Calculated properties

compound	space group	case	method	remark	result
magnesia	-	Os_Mg, charge +1, spin 1/2, about D4h symmetry, nucleus: O with 1 Os at 2.07 Å and 5 Mg at 2.13 to 2.16 Å, 2.07 Å from the atom with the most spin, mean of 4 alike	r²SCAN on HSE06 geometries	in a test radical the isotropic part was over 25% off the all-electron value	¹⁷O isotropic hyperfine coupling constant -7.79 MHz; A_dip(¹⁷O) (A∥ = A_iso + 2A_dip) -8.78 MHz
the aqueous cleavage of the Si-Si bond of SiF-Si across the dimer of a nine-atom cage cut from Si(100) and capped with H (a cluster model of silicon) by water	-	3 further explicit waters, in pure water, associative path	ωB97M-V/SMD//B3LYP-D4	this method missed its lab check	ΔE‡_elec(gas) contribution to ΔG‡ (25 °C) 56.1 kJ mol⁻¹; continuum solvation contribution to the Gibbs energy of activation at 25 °C -30.3 kJ mol⁻¹; ZPE correction to the activation free energy at 25 °C 2.5 kJ mol⁻¹; thermal enthalpy component of the free energy barrier at 25 °C -1.6 kJ mol⁻¹; entropic contribution (−TΔS‡) to the Gibbs free energy of activation at 25 °C 50.0 kJ mol⁻¹
H2O2(ads) → OOH(ads) + H(ads) on Mo(110) at a N(CH3)2 precoverage of 4.5 nm⁻²	-	slab cell with a surface area of 1.12 nm²	RPBE//rev-vdW-DF2	the path may rise further; only an estimate, as no saddle converged; further bonds break past the saddle; the reactant is unbound in this method, so this means little; the top lies below the separated reactants or products	E_TS − E_IS, with the adsorbed reactant as initial state 0.26 eV
tetragonal SrTiO3	I4/mcm	Re on Ti's site, net spin 0 μB at charge +3 and 1 μB at charge +2	DFT-HSE06	depends on the cell's size; may include a distortion of the host itself; such energies were too low in their lab check	photon energy of vertical emission on electron capture at charge +3, if radiative 0.33 eV; vertical photoionisation energy for electron release from charge state +2 2.23 eV; vertical transition energy for radiative hole capture, initial charge state +2 1.13 eV; vertical absorption energy for exciting a valence band electron to the defect at charge +3 3.02 eV
molybdenum substituted on an Si site at the coincidence interface of tetragonal MoSi2(110) with O-terminated low (α) quartz SiO2(0001)	-	replacing the most compressed Si, coverage one antisite atom per 1.59 nm², 9:7 matching of surface cells, rotation 19°, SiO2 strain 4.4% and 4%	DFT-r2SCAN	not checked against measurements; an idealized interface, with no sites tried inside the SiO2; the partner has distorted	solute binding energy relative to a substitutional site in bulk MoSi2, negative if bound -1.25 eV
adsorbate-free monoclinic WO3(001) surface	-	ordered monolayer of the carboxylic acid C12H25NO2 (R-COOH → RCOO* + H*, R = 11-aminoundecyl, H* on a surface anion)	rev-vdW-DF2	not checked against measurements; a small difference, which magnifies errors; at one density or more, protons moved, so the layer isn't quite the equation's product	ΔE_rxn per additional molecule for a coverage change from 1.84 to 3.69 nm⁻² (exothermic if negative) -2.3 eV
a-InGaZnO4 at a surface coverage of 6.9 OH/nm²	-	reaction O-H* + Zr(NMe2)4 → O-Zr(NMe2)3* + HNMe2 (first ligand exchange), A_cell = 1.16 nm²	r²SCAN+rVV10	not checked against measurements; one patch of a glass that a learned potential made	ΔE_rxn (separated reactants → separated products) -1.86 eV; ΔE from infinitely separated reactants to infinitely separated products for the best of the sites tested -2.52 eV; pre-desorption reaction energy E_rxn (vs. separated reactants) -3.01 eV; desorption energy E_des of the gaseous product 1.15 eV
pre-reactive complex for the protonolysis reaction Ti(NH2)2Br2 + NH3 → Ti(NH2)3Br + HBr in the gas phase	-	multiplicity = 1	PW6B95-D3(BJ)//ωB97X-D3(BJ)	not checked against measurements	enthalpy at 298 K with respect to the infinitely separated reactants -58.9 kJ mol⁻¹
GaSb	F-43m	recoiling Ga atom, bonded to 4 Sb, 144-atom cell at 0 K, kicked along [1 1 0.17], 28° from pointing at a bonded neighbour, on a line that passes 0.5 Å from the Ga atom 4.3 Å ahead, one trajectory after a recoil of 11.9 eV	r²SCAN molecular dynamics	-	PKA displacement at t = 6.95 fs 0.40 Å; PKA displacement at t = 8.97 fs 0.51 Å; PKA displacement at t = 13.2 fs 0.73 Å; PKA displacement at t = 17.86 fs 0.94 Å; PKA displacement at t = 26.37 fs 1.24 Å; PKA displacement at t = 38.72 fs 1.58 Å
amorphous In-Ga mixed oxide with a molar In-to-Ga ratio of 3:1	-	Ga atom (bonded to 4 O; 2.73 Å from the defect) at interstitial H (charge -1; as a hydroxyl; nearest metals Ga at 2.7 Å, Ga at 2.7 Å, In at 2.8 Å, In at 2.8 Å and Ga at 3.2 Å)	DFT-r2SCAN	not checked against measurements; a learned potential made the glass; metals trap two of the electrons, and in HSE06 such forms are almost never as stable as charge +1; includes a lasting rearrangement of the glass; without the cell's charged background, about 0.2 eV higher per unit of positive charge; with the core hole its sign may differ	initial-state gallium 1s core-electron binding energy minus its mean value in the film without defects 0.08 eV; Ga 1s BE shift (initial state only, same atom, defective minus pristine) 0.21 eV
zinc(II) oxide	-	S_O–Cu_Zn complex, charge +1, spin 1, about Cs symmetry, nucleus: O with 1 Cu at 1.88 Å and 3 Zn at 1.98 to 2.02 Å, 1.88 Å from the atom with the most spin, mean of 2 alike	DD-PBE0 on HSE06 geometries	-	¹⁷O isotropic hyperfine coupling constant -13.9 MHz; A_dip(¹⁷O) (A∥ = A_iso + 2A_dip) -9.40 MHz; ¹⁷O quadrupolar coupling constant C_Q -1.75 MHz; Voronoi atomic spin population ρ 0.153 electrons
C	Fd-3m	Tc on C's site, charge +1, spin 1, about Td symmetry, nucleus: C with 4 C at 1.51 to 1.56 Å, 2.58 Å from the atom with the most spin, mean of 12 alike	DD-PBE0 on HSE06 geometries	-	¹³C Fermi contact term a 16.7 MHz; ¹³C anisotropic hyperfine parameter b (A∥ = a + 2b) 2.03 MHz; Voronoi atomic spin population ρ 0.025 electrons
one P atom on free-standing monolayer h-BN with a six-atom hole (one ring)	-	where it lands	r²SCAN+rVV10	-	distance to the membrane center plane 0.01 Å; Bader effective charge of P 0.47 e; site-projected magnetic moment of P inside its PAW sphere 0.35 Bohr magnetons; nearest-neighbour P(guest)–N(sheet) separation 1.75 Å; nearest-neighbour P(guest)–B(sheet) separation 2.02 Å; largest sheet-atom displacement 0.37 Å
aluminium nitride	-	Co_Al, charge state +1, 5 unpaired electrons, free-carrier scattering neglected, defect concentration 1 × 10²⁰ cm⁻³, directionally averaged	HSE06 (partly with r²SCAN force constants) + T-matrix and Boltzmann transport	the same calculation in r2SCAN missed its lab check on dopants that give free carriers; the defect's scattering is probably a little low; leaves out scattering by the defect's spin or reorientation	loss of lattice thermal conductivity (LTC) at 300 K 44 %; increase in thermal resistivity at 300 K 2.3 m K/kW
CuAu-type In0.5Ga0.5As	-	Fe_Ga, M_tot = 5 μ_B at q = 0, M_tot = 4 μ_B at q = -1	DFT-HSE06	-	configuration coordinate displacement ΔQ for the 0/-1 transition 1.37 amu^½ Å; maximum atomic displacement between charge states 0 and -1 0.03 Å
gas-phase formation of Ta(CH3)3I2 and Al(CH3)2I from Ta(CH3)2I3 and Al(CH3)3 via ligand exchange	-	-	ωB97X-D3(BJ)	-	r_Ta–C (new bond in product 1) 2.14 Å; first-product Mayer bond order for the newly created Ta–C bond 1.12; charge on Ta in the first product from Hirshfeld population analysis 0.61 e; d(Al–I) of the new bond in the second product 2.47 Å; Mayer bond order of the new Al-I bond in the second product 1.13; Al Hirshfeld charge (product 2) 0.53 e
O-covered W(110) (0.50 ML, threefold sites, 2×1)	-	C atom (in CH3; bonded to 3 H, and to 3 W of the surface) of the adsorbed product of the step InMe3 → InMe2* + Me*, adsorption density 0.88 nm⁻²	RPBE ΔSCF on r²SCAN+rVV10 geometries	not checked against measurements; the product may have lower forms	ΔBE(C 1s) vs. C bonded to 3 H and In in InMe3(g) (adsorbate-free surface work function added) -0.43 eV
Sb at the coincidence boundary between Mo (001) and TiN (001)	-	A = 0.79 nm² per solute, coincidence lattice of 8:9 surface meshes, azimuthal rotation 45°, TiN strained by -0.7% and -0.7%	DFT-r2SCAN	this method missed its lab check; an idealized interface, with no sites tried inside the TiN	Rice-Wang change in cleavage work per impurity atom (negative when embrittling), impurity left on the Mo side of the cleaved interface -2.17 eV; change in work of separation per unit area (solute on the Mo fracture surface) -0.44 J/m2
β-gallia	C2/m, monoclinic	Li_Ga–Hf_Ga complex, charge +1, spin 1, on the Ga site with 4 O at a mean 1.84 Å and the Ga site with 6 O at a mean 2.00 Å, about C1 symmetry, nucleus: O with 2 Ga at 1.89 to 2.01 Å and 1 Li at 1.93 Å, 2.99 Å from the atom with the most spin	DFT-HSE06	-	PAW-sphere p spin population of the atom 0.678 electrons
tantalum metal	P42/mnm, tetragonal	interstitial Be diffusion	RPBE on r²SCAN geometries	the same calculation in r2SCAN missed its lab check	E_saddle,max − E_sub 1.76 eV
reaction Al(CH3)3* → Al(CH3)2* + CH3* on Al-terminated RuAl(100) precovered with 1.2 (EtCp) per nm²	-	slab cell with a surface area of 1.61 nm²	r²SCAN+rVV10//rev-vdW-DF2	the same calculation in rev-vdW-DF2 missed its lab check on clean surfaces' barriers; the barrier may be too high, as the path starts above the reactants' lowest state; the saddle has no imaginary mode on a rigid slab; the layer rearranges into a higher form than its reference, and a lower one may exist; the search may have missed a lower arrangement of the layer	E_TS − E_IS, with the adsorbed reactant as initial state 0.73 eV; E_TS − E(gas-phase reactant) -0.73 eV
clean Ag(111)	-	ordered monolayer of the carboxylic acid C12H22O2 (R-COOH → RCOO* + ½ H2, R = undec-10-enyl), 5.56 molecules/nm², 2 per cell	rev-vdW-DF2	-	number of gauche torsions along the tails, N_g 0 per cell; mean molecule–substrate bond count 2.5 per molecule; average length of the bonds between the molecule's oxygen and surface silver 2.32 Å
tantalum disilicide	P6222, hexagonal	interstitial vanadium	DFT-r2SCAN	-	net Bader charge of vanadium 0.10 e; atomic magnetic moment of vanadium 0 Bohr magnetons; Ω_rel 19.9 Å^3; minimum V-Si distance 2.17 Å; minimum V-Ta distance 2.59 Å
reaction Si3H8* → SiH3SiH2SiH2* + H* on Ru/Si-terminated CsCl-type RuSi(110) precovered with 7.2 Cl per nm²	-	slab cell with a surface area of 0.97 nm²	optB88-vdW//rev-vdW-DF2	the same calculation in rev-vdW-DF2 missed its lab check on clean surfaces' barriers; the surface itself rearranges; the layer rearranges into a higher form than its reference, and a lower one may exist; it may split as it lands; the barrier may be too high, as the path starts above the reactants' lowest state; the saddle has no imaginary mode on a rigid slab; the saddle is mainly another motion than the bond's breaking	E_TS − E_IS, with the adsorbed reactant as initial state 1.11 eV